When ordered BeSn0.5Si0.5P2 [I-4, no. 82] is calculated with DFT (r2SCAN), the r2SCAN Boltzmann-transport lattice thermal conductivity κl along the best-conducting direction at room temperature is 46.24 W/(m·K) and the r2SCAN gain in phonon thermal conductivity at room temperature with all elements monoisotopic is 10.1 %.
We ran DFT (r2SCAN) on Ti2Ni2GeSi [P-4m2] (temperature: 300) and found that its r2SCAN Boltzmann-transport lattice thermal conductivity κl along the best-conducting direction at room temperature is 25.41 W/(m·K), its r2SCAN-BTE orientationally averaged lattice thermal conductivity at room temperature in the isotopically pure limit is 27.98 W/(m·K), its relative weight of four-phonon processes in the scattering of heat-conducting phonons at room temperature (r2SCAN Boltzmann transport) is 3.1 %, its phonon mean free path at 50% cumulative lattice thermal conductivity at room temperature (BTE, r2SCAN) is 55.7 nm, its κL along a at room temperature (BTE, r2SCAN) is 25.41 W/(m·K) and its lattice thermal conductivity along the b axis at room temperature (BTE, r2SCAN) is 25.41 W/(m·K).
We ran DFT (r2SCAN) on 3C-AlN (temperature: 300) and found that its r2SCAN Boltzmann-transport lattice thermal conductivity κl along the best-conducting direction at room temperature is 312.63 W/(m·K), its r2SCAN-BTE orientationally averaged lattice thermal conductivity at room temperature in the isotopically pure limit is 312.96 W/(m·K), its relative weight of four-phonon processes in the scattering of heat-conducting phonons at room temperature (r2SCAN Boltzmann transport) is 2.0 %, its phonon mean free path at 50% cumulative lattice thermal conductivity at room temperature (BTE, r2SCAN) is 170.2 nm, its κL along a at room temperature (BTE, r2SCAN) is 312.63 W/(m·K) and its lattice thermal conductivity along the b axis at room temperature (BTE, r2SCAN) is 312.63 W/(m·K). Experiment gives AlN (wurtzite, P63mc) a thermal conductivity of 260 W/(m K).
When CaHfNi2BiSb [P-4m2, no. 115] (temperature: 300) is calculated with DFT (r2SCAN), the r2SCAN Boltzmann-transport lattice thermal conductivity κl along the best-conducting direction at room temperature is 6.45 W/(m·K), the r2SCAN-BTE orientationally averaged lattice thermal conductivity at room temperature in the isotopically pure limit is 6.41 W/(m·K), the relative weight of four-phonon processes in the scattering of heat-conducting phonons at room temperature (r2SCAN Boltzmann transport) is 4.2 %, the phonon mean free path at 50% cumulative lattice thermal conductivity at room temperature (BTE, r2SCAN) is 36.0 nm, the κL along a at room temperature (BTE, r2SCAN) is 6.45 W/(m·K) and the lattice thermal conductivity along the b axis at room temperature (BTE, r2SCAN) is 6.45 W/(m·K).